Simulation summary

Task: estimate the LDA result for HfSSe (S-Hf-Se upward) on HfSe2, AbC AcB stacked heterobilayer (sites lettered from the bottom, anions in capitals, strained to a common lattice) (remark: not checked against measurements; rough, as the gap is nearly or fully closed).
Answer: vacuum-aligned VBM (upper-side vacuum) -5.468 eV and E_CBM w.r.t. the vacuum above the top surface -5.335 eV

Q: What does PBEsol on r²SCAN geometries give for Fe diffusion by exchange with a vacancy in AlOs (Pm-3m) (on Os's site, paired with a vacancy of Os) (remark: the same calculation in r2SCAN missed its lab check; an upper bound)?
A: The activation energy for diffusion with a frozen-in vacancy concentration is 2.78 eV.

Task: estimate the rev-vdW-DF2//r²SCAN+rVV10 result for the reaction AlH2* + F* + SiH4(g) → AlH3* + SiH3F(g) at a top Al atom (originally bonded to 6 F) on α-AlF3(01-12) at its sixfold-coordinated site (1.92 nm² cell) (remark: not checked against measurements).
Answer: ligand uptake energy (negative = exothermic) 1.01 eV

Q: What does binary-encounter-Bethe (BEB) theory on G0W0 levels//ωB97X-D3(BJ) give for gaseous BH2(OH2) (name: aquadihydridoboron) (remark: not checked against measurements)?
A: The position of the maximum in the electron ionisation cross-section is 67 eV.

Q: What does PBE0-D3(BJ)//ωB97X-D3(BJ) give for the reactant complex of the gas-phase oxidative addition Ir(EtCp)(CO) + HCl → IrH(EtCp)Cl(CO) (triplet) (remark: not checked against measurements; strong spin-orbit coupling is left out)?
A: The H − H(separated reactants) at 298 K is -29.2 kJ mol⁻¹.

Task: estimate the ωB97M-V/SMD//B3LYP-D4 result for the aqueous cleavage of the Sn-O bond of SnF3-OSn(OH)3 (a cluster model of SnO2) by HF (3 further explicit waters, etchant at 1 mol/L, a path on which the metal first binds the new group) (remark: this method missed its lab check; includes the metal's uptake of water; the metal may hold too few waters; forms with a further bridge, which can be much lower, were left out).
Answer: reactant complex (RC) electronic energy relative to infinitely separated reactants -215.9 kJ mol⁻¹, electronic energy change from the isolated reactants to the first TS (tin–fluorine bond formation and hydrogen transfer) -177.5 kJ mol⁻¹, electronic energy ΔE of the intact-bond intermediate with a new non-aqua ligand on the metal, measured from the isolated reactants -266.9 kJ mol⁻¹, electronic energy of the second saddle point (Sn-O breaking) relative to the separated-reactant asymptote -194.4 kJ mol⁻¹ and electronic energy of the product complex relative to the isolated reactants -232.3 kJ mol⁻¹

Task: estimate the optB88-vdW//rev-vdW-DF2 result for the elementary step Ir(CH2CHCH2)(CO)3* + O* ⟶ Ir(CO)3* + CH2CH(CH2)O* on O-precovered Ir(111) at 7.4 O per nm² (1.61 nm² cell) (remark: the same calculation in rev-vdW-DF2 missed its lab check on clean surfaces' barriers; a ligand is bound by another atom than usual; an adsorbed state may be short-lived; the barrier may be far too high, as the path may not begin at the reactant's lowest pose; a lower path, on which other bonds change too, may exist; the barrier may be too low, as DFT didn't follow the whole path; a lower path may have been missed).
Answer: ΔE‡ from the separately adsorbed reactants 2.93 eV

Task: estimate the PBEsol ΔSCF on r²SCAN+rVV10 geometries result for an Al atom (bonded to 3 H and N, and to O of the surface) of intact adsorbed AlH3(NMe3) on hydroxylated α-Al2O3(0001) surface with 15.3 bridging OH groups per nm² (coverage 0.73 per nm²) (remark: its lab check passed, but had no case like this; its calibration, in a metal, may not carry over).
Answer: BE(Al 2p3/2) relative to E_vac of the surface prior to adsorption (single-line experimental calibration) 77.30 eV

Task: estimate the PBEsol on HSE06 geometries result for a substitutional As atom paired with a substitutional S atom in Si (charge 0, spin 1/2, about Cs symmetry, nucleus: S with 3 Si at 2.28 to 2.31 Å, part of the defect, 2.3 Å from the atom with the most spin) (remark: the cell is far too small for this state).
Answer: ³³S quadrupolar coupling constant C_Q 27.2 MHz and site spin magnetisation (Voronoi-cell integration) 0.029 electrons

Task: estimate the r²SCAN result for an In atom (bonded to 5 O; to 6 O without the defect; 2.65 Å from the defect) at an O vacancy holding two H (charge +2; as one H on metal and a hydroxyl; the missing O was bonded to 3 In and 1 Zn; nearest metals Zn at 1.7 Å, In at 2.0 Å, In at 2.6 Å, In at 3.0 Å and In at 3.6 Å) in amorphous In-Zn oxide (In:Zn = 1:3) (remark: not checked against measurements; a learned potential made the glass; without the cell's charged background, about 0.2 eV higher per unit of positive charge; with the core hole its sign may differ).
Answer: initial-state In 1s core-level shift (CLS) from the mean In binding energy in the defect-free film 0.14 eV and In 1s BE shift (initial state only, same atom, defective minus pristine) 0.15 eV

Task: estimate the r²SCAN with half a core hole result for an O atom (neighbours Ga at 1.81 Å (which has 4 O), Ga at 2.03 Å (6 O), In at 2.20 Å (5 O)) in amorphous ternary oxide containing indium and gallium in a mole ratio of 1 to 5 (defect-free, quenched sample 1, 1 eV broadening, energy scale calibrated to ZnO's measured peak) (remark: not checked against measurements; a learned potential made the glass).
Answer: maximum cross-section σ_max of the 1st of 3 O K-edge absorption peaks 1.32 Mb, σ_peak (O K-edge, 2nd of 3 peaks) 0.92 Mb and O K-edge XANES intensity at the top of peak 3 of 3 (as a cross section) 0.71 Mb

Q: What does harmonic transition-state theory on r²SCAN+rVV10//rev-vdW-DF2 give for the reaction Mo((CH3)3CN)2(N(CH3)2)2* → Mo(CH3C(CH2)(CH3)N)((CH3)3CN)(N(CH3)2)2* + H* on Mo(110) precovered with 9.1 CO per nm² (1.75 nm² cell) (remark: the same calculation in rev-vdW-DF2 missed its lab check on clean surfaces' barriers; the barrier may be far too high, as the path may not begin at the reactant's lowest pose; may be too fast, as any rise to the separated fragments isn't counted)?
A: The decadic logarithm of the forward rate coefficient in s⁻¹ at 200 °C is -0.7, the decadic logarithm of the forward rate coefficient in s⁻¹ at 300 °C is 2.0, the decadic logarithm of the forward rate coefficient in s⁻¹ at 400 °C is 3.9 and the decadic logarithm of the reactive sticking coefficient at 300 °C in the absence of blocking by the layer is -7.7.

Q: What does RPBE on rescaled r²SCAN geometries give for interstitial F in IrSi (Pnma) (most stable site, F taken from F2 gas) (remark: not checked against measurements)?
A: The heat of solution without zero-point correction is 0.90 eV and the ZPE-corrected solution energy (ZPE from r2SCAN) is 0.93 eV.

Task: estimate the HSE06 on r²SCAN geometries result for a Ga atom (neighbours O at 1.84, 1.85 and 1.87 Å; H at 1.64 Å; nearest metal Zn at 2.98 Å; 1.64 Å from the defect) at an O vacancy holding one H (charge +1; as H on metal; the missing O was bonded to 1 In, 1 Ga and 2 Zn; nearest metals Ga at 1.8 Å, Zn at 2.0 Å, In at 2.5 Å, Zn at 2.6 Å and Ga at 3.2 Å) in amorphous indium gallium zinc oxide with an atomic ratio of In:Ga:Zn = 1:1:4 (remark: such values missed their lab check; a learned potential made the glass; the sign means little, as η is near 1).
Answer: NQCC C_Q for Ga-71 -6.4 MHz and quadrupole asymmetry parameter η 0.85

Task: estimate the HSE06-D3(BJ) on r²SCAN+rVV10 geometries result for an isolated NH3 molecule on free-standing 1L h-BN with an 16-atom pyrene-type pore whose 10 rim atoms are each bonded to one H (the relaxed defect's two sides differ, and one is called the upper) (remark: r2SCAN+rVV10 missed its lab check on the few such cases measured).
Answer: adsorption energy (in its physisorption well on the way out below, negative if bound) -0.300 eV and adsorption energy (in its physisorption well on the upper side on the way in, negative if bound) -0.280 eV

Q: What does ωB97X-D3(BJ) give for gaseous SeCl(NEt2) (name: chloro(diethylamido)selenium)?
A: The Hirshfeld partial charge on selenium is 0.17 e, the Hirshfeld partial charge on chlorine is -0.18 e and the Hirshfeld charge of the diethylamido group is 0.01 e.

Q: What does r²SCAN with HSE06 band edges give for an Au-for-B substitution in zinc-blende BP (F-43m)?
A: The q_min (lowest stable charge state) is -1 e.

Task: estimate the GGA-PBEsol result for F diffusion along the Σ11 symmetric tilt grain boundary of fcc Rh with boundary plane (113) and tilt axis [1-10] (remark: the same calculation in r2SCAN missed its lab check).
Answer: excess energy of F on a substitutional site over the most favorable F configuration there 0.00 eV, ΔE(F_Rh–V_Rh) vs. the lowest-energy F configuration there 1.07 eV and ΔE(F_i) relative to the most stable F state there 1.33 eV

Task: estimate the r²SCAN+rVV10 result for a gain peak (mostly the B-O stretch of O bonded to B and Si) in the infrared difference spectrum (after less before, reacting groups only, field normal to the surface, 20 cm-1 line width) of the step B-O-H* + HfCl4 → B-O-HfCl3* + HCl (earlier: BCl3 binds at O-H and loses Cl as HCl, then H2O replaces the grafted group's Cl with OH, releasing HCl (twice)) on SiO2(101) (α-cristobalite, 4.9 single silanols/nm²) (1.6 nm² cell) (remark: not checked against measurements; the product may have lower forms).
Answer: per-cell gain in infrared absorption intensity, given as that of one equally tall line 360 km/mol

Q: What does r²SCAN with HSE06 band edges give for K on Si's site in ZrSiO4 (I41/amd)?
A: The highest stable defect charge state is 2 e and the q_min (lowest stable charge state) is -3 e.

Task: estimate the r²SCAN+rVV10 result for a surface As atom (bonded to 3 In, and to In of the adsorbate; 0.3 Å below the adsorbate-free surface's top heavy atom) beside the adsorbed product of the step InMe3 → InMe2* + Me* on clean InAs(110) (coverage 0.64 per nm²) (remark: the product may have lower forms).
Answer: smallest bonded As–In distance 2.62 Å, max. As-In bond distance 2.76 Å and d(As–In_ads) 2.61 Å

Task: estimate the r²SCAN result for an As vacancy near the interface of pseudomorphic In0.5Ga0.5P on GaAs(001) (4.9 Å into the GaAs from interface 1, at a site bonded to 4 Ga) (remark: one site in one model; one charge is only metastable; the same calculation in HSE06 missed its lab check).
Answer: +3/+2 trap level above the GaAs valence band edge -0.17 eV, +3/+1 trap level above the GaAs valence band edge -0.30 eV and +2/+1 trap level above the GaAs valence band edge -0.43 eV

Q: What does r²SCAN ΔSCF give for an O atom (of a hydroxyl; neighbours In at 2.15 Å (which has 5 O), In at 2.17 Å (5 O); H at 0.974 Å; 0.97 Å from the defect) at interstitial H (charge -1; as a hydroxyl; nearest metals In at 2.6 Å, In at 2.7 Å, In at 2.9 Å, In at 3.2 Å and In at 3.2 Å) in In2O3 with an amorphous structure (remark: a learned potential made the glass; metals trap two of the electrons, and in HSE06 such forms are almost never as stable as charge +1; includes a lasting rearrangement of the glass; without the cell's charged background, about 0.2 eV higher per unit of positive charge)?
A: The O 1s binding energy relative to the average for oxygen in the defect-free film is 1.09 eV.

Q: What does ωB97M-V with measured sublimation enthalpies give for RuCl4(gas) + 2 H2O(gas) → Ru(solid) + O2(gas) + 4 HCl(gas) (remark: this method missed its lab check)?
A: The ΔH_r at 298 K is 1.95 eV.

Task: estimate the HSE06 ΔSCF on r²SCAN+rVV10 geometries result for an N atom (bonded to 2 C and Ti, and to Zr of the surface; N-C 1.47 Å, N-Ti 2.00 Å, N-surface Zr 2.44 Å) of intact adsorbed Ti(NMe2)4 on ZrO2(-111) (monoclinic, hydroxylated, bridging OH at 4.5 nm⁻²) (coverage 0.75 per nm²) (remark: its lab check passed, but had no case like this; a bond of the surface opens).
Answer: BE(N 1s) relative to E_vac of the surface prior to adsorption (single-line experimental calibration) 402.97 eV

Q: What does HSE06-D3//r²SCAN+rVV10 give for SiMe3Cl adsorbed on fluorinated rutile GeO2(110), with 5.6 terminal F and 5.6 bridging F per nm² (coverage 0.93 per nm², intact) (remark: not checked against measurements; depends on the slab's thickness)?
A: The adsorption energy E_ads (negative = exothermic) is -0.47 eV.

Task: estimate the r²SCAN + T-matrix and Boltzmann transport result for a F interstitial defect in 4H-SiC (P6_3mc) (4H polytype, charge +1, no free-carrier scattering, 1e20 defects/cm³) (remark: this method missed its lab check on dopants that give free carriers; the defect's scattering is probably a little low; rough, as an atom is too loosely held to be harmonic).
Answer: mean defect scattering rate of 2 THz phonons 27 ns⁻¹, mean defect scattering rate of 3 THz phonons 0.70 ns⁻¹, mean defect scattering rate of 4 THz phonons 3.3 ns⁻¹, mean defect scattering rate of 6 THz phonons 41 ns⁻¹, mean defect scattering rate of 8 THz phonons 80 ns⁻¹ and mean defect scattering rate of 12 THz phonons 62 ns⁻¹

Task: estimate the r²SCAN result for an H atom (neighbours In at 1.98 Å (which has 5 O), In at 2.13 Å (5 O); nearest O at 2.60 and 2.64 Å) at an O vacancy holding one H (charge +1; as H on metal; the missing O was bonded to 3 In and 1 Zn; nearest metals In at 1.9 Å, In at 2.3 Å, In at 2.3 Å, Zn at 2.7 Å and In at 3.3 Å) in amorphous In-Zn oxide (In:Zn = 2:1) (remark: such values missed their lab check, which had only other elements; a learned potential made the glass).
Answer: ²H NMR quadrupolar coupling parameter C_Q 0.037 MHz and quadrupole asymmetry parameter η 0.34

Task: estimate the r²SCAN result for an O atom (bonded to 3 Ga and 1 Zn; 3.17 Å from the defect) at an O vacancy (charge +2; the missing O was bonded to 1 In and 2 Ga; nearest metals In at 2.4 Å, Ga at 2.4 Å, Zn at 2.7 Å, Zn at 2.8 Å and Zn at 3.0 Å) in amorphous In-Ga-Zn oxide (In:Ga:Zn = 1:2:1) (remark: not checked against measurements; a learned potential made the glass; without the cell's charged background, about 0.2 eV higher per unit of positive charge; with the core hole its sign may differ).
Answer: initial-state O 1s core-level shift (CLS) from the mean O binding energy in the defect-free film 0.17 eV and O 1s BE shift (initial state only, same atom, defective minus pristine) -0.01 eV

Task: estimate the HSE06 on r²SCAN geometries result for an O atom (bonded to 2 Ga and 2 Zn; 2.45 Å from the defect) at an O vacancy (charge +2; the missing O was bonded to 4 Ga; nearest metals Ga at 2.0 Å, Ga at 2.1 Å, Ga at 2.3 Å, Ga at 2.4 Å and Ga at 3.6 Å) in amorphous ternary oxide containing gallium and zinc in a mole ratio of 5 to 1 (remark: such values missed their lab check; a learned potential made the glass; the sign means little, as η is near 1).
Answer: oxygen-17 quadrupolar coupling C_Q 3.86 MHz

Q: What does rev-vdW-DF2 give for Cu(iPr-amd) adsorbed on Al-terminated θ-CuAl2(001) precovered with 2.7 CH3CH(CH2)CH3 per nm² (1.83 nm² cell, iPr-amd: N,N'-diisopropylacetamidinate) (remark: the surface itself rearranges; the layer rearranges into a lower form than its reference; the search may have missed a lower arrangement of the layer)?
A: The q_Bader(ads) is -1.24 e, the change in surface work function after adsorption is -0.40 eV and the highest harmonic vibrational frequency of the adsorbate is 3140 cm⁻¹.

Task: estimate the r²SCAN on HSE06 geometries result for a Mn-for-Ga substitution in GaAs (charge 0, spin 2, about C3v symmetry, nucleus: As with 3 Ga at 2.43 to 2.44 Å and 1 Mn at 2.52 Å, 2.52 Å from the atom with the most spin) (remark: rough, as it's sensitive to the k-mesh; the isotropic part lacks core polarization; in a test radical the isotropic part was over 25% off the all-electron value).
Answer: isotropic hyperfine coupling to arsenic-75 1.68 MHz and ⁷⁵As dipolar hyperfine coupling A_dip (A∥ = A_iso + 2A_dip) -11.6 MHz